First-principles data

- hydroxylated rutile SnO₂(110) with 4.7 on-top OH and 4.7 bridging OH per square nanometre, reaction O-Sn(NMe2)3* + O3 → O-Sn(NMe2)2(NMeCH2-OOOH)* (oxidant's insertion; following O-H* + Sn(NMe2)4 → O-Sn(NMe2)3* + HNMe2; the grafted Sn is bonded to one O and one OH of the surface), 1.29 nm² slab cell: rev-vdW-DF2//r2SCAN+rVV10 (remark: not checked against measurements; sensitive to the slab's thickness; the starting surface has a lower form) E_rxn (product vs. separated reactants) -2.42 eV
- the reaction Zr(CH3CH(CH2)CH3)CpCl2* + H* → ZrCpCl2* + CH3CH(CH3)CH3* on Al-terminated D023-ZrAl3(110): RPBE//rev-vdW-DF2 (remark: this method puts whole depositions too far uphill) ΔE of reaction with adsorbates at infinite separation -1.63 eV
- reaction HfH(cyclo[CCHCHCHCH])(NH)Cl* → HfH(NH)Cl* + cyclo[CCHCHCHCH]* on Hf/N-terminated HfN(100): optB88-vdW//rev-vdW-DF2 (remark: this method puts whole depositions too far uphill) ΔE of reaction with adsorbates at infinite separation 1.01 eV
- 4H-SiC(0001):H (1 H per top Si), etch step (*C)3Si• + ClF3(g) → (*C)3SiF + ClF2(g) (the dangling bond taking F from ClF3), periodic slab with a lateral area of 0.98 nm²: rev-vdW-DF2//r2SCAN+rVV10 (remark: not checked against measurements; a structure isn't fully relaxed; on the hexagonally stacked one of this polytype's two terraces) reaction energy ΔE_r (free reactants → free products) -4.34 eV
- elementary step AlH* → Al* + H* on the Al-terminated (101̄1) surface of Ni₂Al₃: r2SCAN+rVV10//rev-vdW-DF2 (remark: this method puts whole depositions too far uphill) ΔE of reaction with adsorbates at infinite separation -0.19 eV
- AlH(CH₃)₂* dissociation to Al(CH₃)₂* and H* on the Al/Co-terminated CoAl(110) surface at a preadsorbed CO coverage of 6.6 nm⁻², simulation cell of 0.91 nm² in the surface plane: RPBE//rev-vdW-DF2 (remark: this method puts whole depositions too far uphill) ΔE of reaction with adsorbates at infinite separation -0.62 eV
- bare GaP(110) slab, etch step *GaCl2 + Cl2(g) → *GaCl2-Cl + Cl (on 1 P), where Cl is shared with Ga (Cl2 splitting its Cl-Cl bond; once the site has reacted with 2 Cl2), periodic slab with a lateral area of 1.25 nm²: HSE06-D3(BJ)//r2SCAN+rVV10 (remark: not checked against measurements) energy of reaction (infinitely separated reactants to product) -3.09 eV
- the reaction CF3C(O)CO* → CF3CO* + CO* on Ir(100): r2SCAN+rVV10//rev-vdW-DF2 (remark: not checked against measurements) ΔE of reaction with adsorbates at infinite separation -1.72 eV
- hybrid organosilica glass (SiCOH) with CH₂ substituted for one in four bridging oxygens (simulation cell Si₃₂C₁₆O₄₈H₃₂), reaction Si-O + CH3OH → Si-OCH3 + H-O of one molecule with one Si-O bond, lowest of all such bonds tested: rev-vdW-DF2 on r2SCAN+rVV10 geometries (remark: the same calculation in r2SCAN+rVV10 missed its lab check on reaction energies; the glass is a bond-switching model) reaction energy relative to the gas-phase molecule and the pristine glass (negative = exothermic) -0.22 eV
- reaction Al(Me-amd)I2* → Al(Me-amd)I* + I* on Al/Cu-terminated θ-CuAl2(101), Me-amd: N,N'-dimethylacetamidinate: rev-vdW-DF2 (remark: this method puts whole depositions too far uphill) ΔE of reaction with adsorbates at infinite separation -0.12 eV
- HCOOH* → CHOH* + O* on Cp-precovered Mo(321) (2.4 Cp/nm²), simulation cell of 1.67 nm² in the surface plane: r2SCAN+rVV10//rev-vdW-DF2 (remark: not checked against measurements; the layer has a lower arrangement that the search missed) ΔE of reaction with adsorbates at infinite separation -1.19 eV
- SiHOC(CH₃)(CHC(CH₃)(O))* → acac* + SiH* on Pt(111), acac: acetylacetonate: RPBE//rev-vdW-DF2 (remark: not checked against measurements) ΔE of reaction with adsorbates at infinite separation 0.66 eV